Calculated properties

[DFT-PBEsol] Sc3As2Te (No. 139), neutral As monovacancy, 30-atom host supercell, chemical potentials taken from the elemental phases: formation energy = 3.4 eV
[r²SCAN+rVV10] Sn3Te4 (No. 166), neutral Te self-interstitial, simulation box of 28 atoms: density of states within about 0.4 eV of the Fermi level = 0.419 states/eV per atom
[DFT-r2SCAN] Sr2CdO3 (No. 71): lattice constant a = 3.536 Å, lattice constant b = 5.059 Å, lattice constant c = 10.51 Å
[r²SCAN+rVV10] Hf3CoGa3 (C2/m): density of states within about 0.4 eV of the Fermi level = 0.612 states/eV per atom
[DFT-HSE06] V3Ag2 (No. 139), Ti dopant on a vanadium site (8-fold site), on 1 of 15 sublattice sites (remark: doubtful: it includes the strain energy of another functional's geometry): substitution energy = 0.6 eV
[DFT-r2SCAN] Y2Sb (P4/nmm), (001) surface, 8.4 Å film: work function = 2.4 eV
[DFT-HSE06] Pt3Bi2Se2 (No. 199), Pd dopant on a Pt site, on 1 of 12 sublattice sites: density of states within about 0.4 eV of the Fermi level = 0.203 states/eV per atom
[DFT-HSE06] Sc2AlSi2 (No. 12), Ga dopant on a Si site, on 1 of 12 sublattice sites: density of states within about 0.4 eV of the Fermi level = 0.377 states/eV per atom